{"formula": "loss of one H atom from adsorbed NHNH to the Ru(0001) surface, leaving NHN* and H*", "xc": "r²SCAN+rVV10//rev-vdW-DF2", "remark": "the same calculation in rev-vdW-DF2 missed its lab check", "activation barrier from the adsorbed reactant [eV]": 1.08, "energy of the transition state relative to the gas-phase reactant [eV]": -1.79}